DFT results

an extra F atom in amorphous TiN, in one cell, at the highest saddle of the easiest endless path, with nearby atoms Ti 1.94, Ti 2.05, N 2.16, Ti 2.25 Å away, without zero-point energy by RPBE on rescaled r2SCAN geometries (remark: not checked against measurements; a cell of the glass isn't fully settled; for H in metallic glasses such barriers are mostly above the measured ones; a learned potential made the glass) → E$_{a}$,perm (per atom, vs. F$_{2}$ gas) -0.73 eV
[Co(NH$_{3}$)$_{2}$(H$_{2}$O)$_{4}$]²⁺(aq) + NH$_{3}$(aq) ⇌ [Co(NH$_{3}$)$_{3}$(H$_{2}$O)$_{3}$]²⁺(aq) + H$_{2}$O by LC-ωPBE-D3(BJ)/SMD//B3LYP-D4 with no outer waters (remark: the same calculation in ωB97M-V/SMD missed its lab check; the method's mean absolute error on like measurements is 8.8 log units) → log10 of the complex formation constant at 25 °C 4.6
NiCp2 adsorbed on hydroxylated α-Al2O3(0001), with 15.3 bridging OH per nm², associative (non-dissociative) adsorption at 0.73 nm⁻² by rev-vdW-DF2//r2SCAN+rVV10 (remark: not checked against measurements) → adsorption energy E$_{ads}$ (negative = exothermic) -0.65 eV
low-density non-crystalline SiO$_{2}$, one CH4 molecule, energetically preferred site in one glass model, centered 3.45 Å from the nearest atom of the unperturbed network, closest approach H–O at 2.93 Å by r2SCAN+rVV10 (remark: not checked against measurements; the glass is a bond-switching model) → dissolution energy (referenced to the free gas, negative if favorable) -0.34 eV, zero-point energy correction to the solution energy 0.03 eV
amorphous phase of In-Ga-Zn-O with 3:1:2 cation stoichiometry, O atom (bonded to 2 In and 2 Zn; 3.45 Å from the defect) at an O vacancy (charge 0; the missing O was bonded to 1 In, 1 Ga and 2 Zn; nearest metals Ga at 1.7 Å, Zn at 1.8 Å, Zn at 1.9 Å, In at 2.6 Å and Ga at 3.3 Å) by r2SCAN (remark: such values missed their lab check; a learned potential made the glass) → electric quadrupole coupling constant C_Q of the O-17 nucleus 1.47 MHz, EFG asymmetry parameter η 0.53
F on O's site in amorphous Ga-Zn oxide (Ga:Zn = 5:1), at an O site originally bonded to Ga at 1.87 Å, Ga at 1.93 Å, Ga at 1.95 Å, Fermi level at the conduction band minimum, against ½F2 and ½O2 by HISS (remark: a learned potential made the glass; not checked against measurements; one site in one model; includes a lasting rearrangement of the glass) → defect formation energy E^f[X^q] for q = +1 0.42 eV
clean TiN(100), surface Ti atom (bonded to 5 N, and to N of the adsorbate; 0.1 Å below the adsorbate-free surface's top heavy atom) beside intact adsorbed 1,2,4-triazole, at a coverage of 0.86/nm² by PBEsol ΔSCF on r2SCAN+rVV10 geometries (remark: its lab check passed, but had no case like this; its calibration, in a metal, may not carry over) → binding energy of the Ti 2p3/2 photoemission line (zero at the Fermi level, calibrated using one measured line) 454.84 eV
aqueous-phase Si–F bond cleavage by H2O in a Si(SiH$_{3}$)$_{3}$–F cluster representing silicon after halogen etching, associative mechanism, in pure water, 3 extra water molecules treated explicitly by PBE0-D3(BJ)/SMD//B3LYP-D4 (remark: this method missed its lab check; the change with temperature is unreliable) → base-10 logarithm of the per-bond Eyring rate (s⁻¹) in neat water at 80 °C 0.5, base-10 logarithm of the per-bond Eyring rate (s⁻¹) in neat water at 160 °C 1.1
gas-phase dissociation W(iPr)F5 → W(iPr)F4 + F by B2GP-PLYP-D3(BJ)//ωB97X-D3(BJ) (remark: not checked against measurements) → dissociation energy at 0 K 4.30 eV
gas-phase dissociative electron attachment e⁻ + AcOtBu → (CH3)3COC(O)CH2⁻ + H, parent molecule: tert-butyl acetate by r2SCAN-D4//ωB97X-D3(BJ) (remark: not checked against measurements) → thermodynamic threshold energy at 0 K 2.43 eV
cubic BAs (F-43m), Ti on B's site, charge +1, atom: B with 4 As at 2.07 to 2.11 Å and 1 Ti at 2.70 Å, 2.7 Å from the defect by r2SCAN ΔSCF (remark: such values missed their lab check, which had only other elements) → E$_{B}$(B 1s) − E$_{B}$(B 1s, perfect crystal) 0.59 eV, initial-state component of the boron 1s XPS chemical shift, referenced to the defect-free host 0.67 eV, final-state contribution to the B 1s core-level shift relative to the perfect crystal -0.08 eV
amorphous SnO2, reaction Sn-O + HF → Sn-F + H-O of one molecule with one Sn-O bond, at one 2.02 Å bond picked as typical, with the attacked Sn bonded to 6 O, and the leaving O to 3 Sn at angles of 123° and 139° to the bond by r2SCAN+rVV10 (remark: a learned potential made the glass; other bonds change too; the molecule splits at another bond first; the attacked bond doesn't fully break) → ZPE correction to the reaction energy (from the gas-phase molecule and pristine glass) 0.12 eV
a free-standing (001) film of 6 cation layers cut from polar orthorhombic (Pca21) ZrO2, polar axis c, with 2 H2O taken up on each face per 27 Å² cell, faces named by its polarization as cut by r2SCAN+rVV10 (remark: not checked against measurements; the film left that phase as it relaxed, and what it became depends on the search) → excess stress per surface in the direction of the 5.06 Å cell edge (positive values tensile) -5.43 N/m, excess in-plane normal force per unit width per face perpendicular to the 5.06 Å cell edge (positive in tension) -6.47 N/m, magnitude of the excess shear stress per face along the 5.06 Å cell edge 0.14 N/m
reaction Pt(cyclo[CH2CH2CHCHCH2CHCHCH])(CH3)2* → Pt(CH3)2* + cyclo[CH2CH2CHCHCH2CHCHCH]* on Si-terminated PtSi(011) (axes b < a < c) by r2SCAN+rVV10//rev-vdW-DF2 (remark: the same calculation in rev-vdW-DF2 missed its lab check; the saddle is mainly another motion than the bond's breaking) → energy barrier for the surface reaction from the adsorbed initial state 1.14 eV
BH$_{3}$* + Cl* → BH$_{2}$* + HCl* over Mo(110) at an Cl precoverage of 8.9 per nm², slab cell with a surface area of 1.12 nm² by r2SCAN+rVV10//rev-vdW-DF2 (remark: not checked against measurements; the layer rearranges into a higher form than its reference, and a lower one may exist) → ΔE$_{r}$ (each adsorbed species calculated separately) 0.64 eV
rearranged form of bare β-Ga2O3(010), after adsorbing 10.2 HF per nm², removal of one surface atom as H2O(g), 1.37 nm² cell by rev-vdW-DF2//r2SCAN+rVV10 (remark: not checked against measurements; a rebuilt layer, which a real surface needn't reach; an upper bound) → removal energy at the easiest site found, with any ligands taken from the surface 1.34 eV
amorphous phase of In-Ga-Zn-O with 5:1:6 cation stoichiometry, Zn atom (bonded to 4 O; 2.85 Å from the defect) at an O vacancy holding one H (charge +1; as H on metal; the missing O was bonded to 1 In, 1 Ga and 1 Zn; nearest metals Ga at 1.8 Å, In at 2.0 Å, Zn at 2.8 Å, In at 3.4 Å and Zn at 3.7 Å) by r2SCAN (remark: such values missed their lab check; a learned potential made the glass) → ⁶⁷Zn quadrupolar coupling constant C_Q 25.6 MHz, EFG asymmetry parameter η 0.78
the reaction CH3CH2OH* → CH3CH2O* + H* on Rh(111) precovered with 9.9 CO per nm², 1.01 nm² cell by harmonic transition-state theory on rev-vdW-DF2 (remark: this method missed its lab check on clean surfaces' barriers) → decadic logarithm of the forward rate coefficient in s⁻¹ at 200 °C 1.1, decadic logarithm of the forward rate coefficient in s⁻¹ at 300 °C 3.2, decadic logarithm of the forward rate coefficient in s⁻¹ at 400 °C 4.7, log10 of the backward rate constant in site⁻¹ s⁻¹ at 300 °C and unit coverages 7.2, log10 of the reactive uptake coefficient at 300 °C, excluding site blocking by the layer -8.0
the gas-phase dissociation SiEt(OMe)3⁺ → Si(OMe)3 + C2H5⁺ by ωB97M-V//ωB97X-D3(BJ) (remark: not checked against measurements) → dissociation energy (T = 0 K) 3.09 eV
adsorbate-free Ru (0001) facet, Ru atom (bonded to 8 C, and to 3 Ru of the surface) of intact adsorbed RuCp2, at a coverage of 0.99/nm² by RPBE ΔSCF on r2SCAN+rVV10 geometries (remark: not checked against measurements; partly dissociated, with a bond stretched by over 18%; at best metastable, as a reacted form is lower; less sure for a transition metal in a compound) → core-level Ru 3d5/2 binding-energy shift (relative to Ru bonded to 10 C in gaseous RuCp2, after adding the adsorbate-free surface's work function) -0.84 eV
loss of I⁻ from SbI$_{3}$ on gas-phase electron attachment to leave neutral SbI$_{2}$ by B2GP-PLYP-D3(BJ)//ωB97X-D3(BJ) (remark: not checked against measurements) → thermodynamic threshold energy at 0 K -0.83 eV
the gas-phase dissociation NbOBr3 → NbOBr2 + Br by r2SCAN-D4//ωB97X-D3(BJ) (remark: not checked against measurements) → dissociation energy at 0 K 3.96 eV
3C-SiC:B (F-43m, [B] = 3.0×10²¹ cm⁻³, 6.25% of Si sites), periodic neutral impurities, r2SCAN lattice of the undoped host, spin-orbit coupling neglected by r2SCAN (remark: the same calculation in HSE06 missed its lab check) → m$_{opt}$ (pristine host, rigid-band model, equal hole density) 0.734 mₑ, unscreened plasma energy of the undoped host in the rigid-band approximation at the same hole concentration 2.38 eV
a-InGaZnO$_{4}$, Ga atom (bonded to 4 O; 3.28 Å from the defect) at interstitial H (charge -1; as H on metal; nearest metals Ga at 1.6 Å, Zn at 2.9 Å, Ga at 3.2 Å, In at 3.2 Å and Ga at 3.3 Å) by HSE06 on r2SCAN geometries (remark: such values missed their lab check; a learned potential made the glass; usually not the lowest form at this charge) → quadrupole interaction constant C_Q of the ⁷¹Ga nucleus 23.0 MHz
zinc-blende CdS (F-43m), $\mathrm{F_{S}}$, dopant-favourable growth limit, (Δμ_F, Δμ_S) = (-3.75, -1.61) eV with respect to the elements by r2SCAN with HSE06 band edges (remark: not checked against measurements) → E$_{form}$ at the VBM (q = +1) -0.70 eV, E$_{form}$ at the VBM (q = -1) 3.59 eV, defect formation energy E^f for a mid-gap Fermi level 0.35 eV
amorphous phase of In-Ga-Zn-O with 10:1:1 cation stoichiometry, H atom (neighbours In at 2.00 Å (which has 5 O), In at 2.13 Å (5 O), In at 2.16 Å (4 O); nearest O at 2.63 and 2.76 Å) at an O vacancy holding two H (charge 0; as two H on metals; the missing O was bonded to 4 In; nearest metals In at 2.1 Å, In at 2.2 Å, In at 2.3 Å, In at 2.3 Å and In at 3.4 Å) by r2SCAN (remark: such values missed their lab check, which had only other elements; a learned potential made the glass; the sign means little, as η is near 1) → ²H quadrupole coupling C_Q (eQV_zz/h) 0.027 MHz, EFG asymmetry parameter η 1
an extra Be atom in amorphous Ti42C17N41, relaxed from the largest voids, mean over sites by r2SCAN (remark: this method missed its lab check; a learned potential made the glass; other atoms move most in some hops; some hops end in hardly any well; some hops don't start from their lowest state; single hops understate the barrier to diffusion) → lowest barrier for a single hop 0.64 eV, E$_{sol}$ at the TS of the minimum-barrier hop (vs. bulk Be) 0.08 eV
the aqueous cleavage of the Ge-O bond of GeCl2(OH)-OGeH3 (a cluster model of GeO2) by water, 3 further explicit waters, in pure water, associative path by ωB97M-V/SMD//B3LYP-D4 (remark: this method missed its lab check) → gas-phase electronic contribution to ΔG‡ at 25 °C -27.4 kJ/mol, ΔΔG‡_solv (continuum model, 25 °C) 5.8 kJ/mol, zero-point energy contribution to the Gibbs free energy of activation at 25 °C 6.4 kJ/mol, thermal enthalpy term in the activation free energy at 25 °C -0.9 kJ/mol, entropic barrier −TΔS‡ at 25 °C 45.5 kJ/mol
SiBrCH3(a) → SiCH3(a) + Br(a) on the Si-terminated (10-12) face of NbSi2 by r2SCAN+rVV10//rev-vdW-DF2 (remark: the same calculation in rev-vdW-DF2 missed its lab check; the saddle has no imaginary mode on a rigid slab; the surface itself rearranges; the top lies below the separated reactants or products) → energy barrier for the surface reaction from the adsorbed initial state -0.03 eV
aqueous conversion of [TaO(C3H7NO2)(OH)3(H2O)] (octahedral, singlet, ligand bound by 1 carboxyl O, protonated at amine N) to [TaO(C3H6NO2)(OH)2(H2O)] (octahedral, singlet, ligand bound by 1 amine N and 1 carboxyl O), balanced by liquid water; ligand, in any protonation state: L-alaninate by ωB97M-V/SMD//B3LYP-D4 with 12 explicit outer waters and a learned potential's vibrations (remark: not checked against measurements; unsure by about 10 kJ/mol) → standard Gibbs free energy change at 25 °C 9.0 kJ/mol
amorphous phase of In-Ga-Zn-O with 1:3:2 cation stoichiometry, Zn atom (bonded to 4 O; 3.75 Å from the defect) at an O vacancy (charge +2; the missing O was bonded to 3 Ga; nearest metals Ga at 2.3 Å, Ga at 2.6 Å, Ga at 2.8 Å, Ga at 2.8 Å and Zn at 2.9 Å) by LAK on r2SCAN geometries (remark: such values missed their lab check; a learned potential made the glass) → ⁶⁷Zn quadrupolar coupling constant C_Q 16.9 MHz
wurtzite AlN with Sc on 25% of the cation sites, stress-free, one quasi-random Al36Sc12N48 cell, uniform polarization reversal through the layered hexagonal structure by r2SCAN (remark: not checked against measurements) → ferroelectric switching barrier 126.8 meV per formula unit, energy of the switched state relative to the initial state, with the dopant sites unchanged 4.0 meV per formula unit